Σ27 (115)[1-10] symmetric tilt grain boundary in fcc Ir
functional: PBEsol + spin-orbit coupling + Landauer transport
remark: the same calculation in r2SCAN missed its lab check
resistance-area product: 0.636 fΩ m²
average electron reflection coefficient: 55.3 %
Landauer G/A: 0.8695 ×10¹⁵ S/m²

asymmetrical [110] tilt boundary (0 0 1)∥(-7 7 2) (78.6° misorientation) in NiAl with the CsCl structure
functional: LAK + Landauer transport
remark: the same calculation in r2SCAN missed its lab check on pure metals' clean boundaries
resistance-area product: 0.791 fΩ m²
electron reflection coefficient R (mean), (0 0 1) side incidence: 42.4 %
electron reflection coefficient R (mean), (-7 7 2) side incidence: 46.2 %
Landauer G/A: 0.5602 ×10¹⁵ S/m²

body-centred cubic Mo(110) contact with a 7-atomic-layer rocksalt-structure TaN(111) interlayer, Ta-terminated, layers given from bottom to top, coincidence supercell of 6:5:6 surface cells, strain ≤ 0.9%, close-packed directions rotated by 19° then 19° from one crystal to the next
functional: LAK + Landauer transport
remark: the same calculation in r2SCAN missed its lab check on sharp joins of pure metals; an idealized interface
resistance-area product: 2.13 fΩ m²
average electron reflection coefficient: 70.3 %
Landauer G/A: 0.3297 ×10¹⁵ S/m²

the Σ5 (001) twist grain boundary in rock-salt TiC
functional: PBEsol + Landauer transport
remark: the same calculation in r2SCAN missed its lab check on pure metals' clean boundaries
resistance-area product: 29.6 fΩ m²
average electron reflection coefficient: 90.0 %
Landauer G/A: 0.03041 ×10¹⁵ S/m²